HSE06 ΔSCF on r2SCAN geometries run on low-density a-InGaZnO4 (ρ = 5.53 g/cm³), In atom (with a share of the trapped electrons; neighbours O at 2.17, 2.23, 2.29 and 2.30 Å; nearest metal Zn at 3.01 Å; 4.04 Å from the defect) at interstitial H (charge -1; as a hydroxyl; nearest metals Ga at 2.3 Å, Zn at 2.4 Å, Zn at 2.7 Å, Ga at 2.8 Å and In at 2.9 Å) (remark: not checked against measurements; a learned potential made the glass; metals trap two of the electrons, and in HSE06 such forms are almost never as stable as charge +1; without the cell's charged background, about 0.2 eV higher per unit of positive charge) finished: ΔEB(In 3d) with respect to the pristine-film In average = -0.25 eV
HSE06 ΔSCF on r2SCAN geometries run on amorphous indium gallium oxide with an atomic In:Ga ratio of 1:1, In atom (neighbours O at 2.08, 2.15, 2.19, 2.21, 2.24 and 2.39 Å; nearest metal In at 3.18 Å; 3.15 Å from the defect) at interstitial H (charge +1; as a hydroxyl; nearest metals Ga at 2.3 Å, Ga at 2.3 Å, Ga at 2.5 Å, Ga at 2.9 Å and In at 3.2 Å) (remark: not checked against measurements; a learned potential made the glass; without the cell's charged background, about 0.2 eV higher per unit of positive charge) finished: ΔEB(In 3d) with respect to the pristine-film In average = 0.00 eV
LAK ΔSCF on r2SCAN geometries run on amorphous-phase In2O3, In atom (with a share of the trapped electrons; neighbours O at 2.09, 2.20 and 2.27 Å; nearest metal In at 3.09 Å; 1.62 Å from the defect) at an O vacancy (charge 0; the missing O was bonded to 4 In; nearest metals In at 1.6 Å, In at 2.1 Å, In at 2.1 Å and In at 2.7 Å) (remark: not checked against measurements; a learned potential made the glass; it may ionize in a larger cell) finished: ΔEB(In 3d) with respect to the pristine-film In average = -0.33 eV
r2SCAN ΔSCF run on a-InGaZnO (In:Ga:Zn = 2:1:1), In atom (neighbours O at 2.08, 2.09, 2.12, 2.17 and 2.22 Å; nearest metal Zn at 3.02 Å; 2.47 Å from the defect) at an O vacancy (charge +2; the missing O was bonded to 2 In and 2 Ga; nearest metals In at 2.2 Å, In at 2.5 Å, Ga at 2.5 Å, Ga at 2.6 Å and In at 3.0 Å) (remark: not checked against measurements; a learned potential made the glass; includes a lasting rearrangement of the glass; without the cell's charged background, about 0.2 eV higher per unit of positive charge) finished: ΔEB(In 3d) with respect to the pristine-film In average = 0.12 eV
HSE06 ΔSCF on r2SCAN geometries run on a-InGaZnO (In:Ga:Zn = 1:2:1), In atom (with a share of the trapped electrons; neighbours O at 2.09, 2.10, 2.17 and 2.62 Å; nearest metal In at 2.73 Å; 3.89 Å from the defect) at an O vacancy holding one H (charge -1; as H on metal; the missing O was bonded to 1 Ga and 3 Zn; nearest metals Zn at 1.7 Å, Zn at 1.8 Å, Zn at 2.3 Å, Ga at 2.8 Å and In at 3.5 Å) (remark: not checked against measurements; a learned potential made the glass; metals trap two of the electrons, and in HSE06 such forms are almost never as stable as charge +1; without the cell's charged background, about 0.2 eV higher per unit of positive charge) finished: ΔEB(In 3d) with respect to the pristine-film In average = -0.49 eV
r2SCAN ΔSCF run on amorphous In-Ga oxide (In:Ga = 3:1), In atom (neighbours O at 2.05, 2.10, 2.11, 2.11 and 2.18 Å; nearest metal In at 3.20 Å; 2.25 Å from the defect) at an O vacancy (charge +2; the missing O was bonded to 1 In and 2 Ga; nearest metals Ga at 2.0 Å, Ga at 2.1 Å, In at 2.2 Å, Ga at 3.2 Å and In at 3.2 Å) (remark: not checked against measurements; a learned potential made the glass; without the cell's charged background, about 0.2 eV higher per unit of positive charge) finished: ΔEB(In 3d) with respect to the pristine-film In average = -0.18 eV